Simulation summary

formula & symmetry & system & functional & result \\
\hline
Ti3W2Zn & P4/mmm & (110) surface, 6.7 Å slab & r2SCAN+SOC & near-Fermi-level density of states (DOS, window half-width ≈ 0.2 eV) 1.252 states/eV per atom \\
Na2ThF6 & P-31m & - & PBEsol & lowest Γ-point phonon frequency excluding acoustic modes (imaginary reported as negative) 89.21 cm^-1 \\
SrZrO3 & C2/c & (001) surface, 11.1 Å slab & MS-B86bl & electron affinity (EA) 1.5 eV \\
VCr & Imma & (110) surface, 4.7 Å slab & r2SCAN & near-Fermi-level density of states (DOS, window half-width ≈ 0.2 eV) 1.074 states/eV per atom \\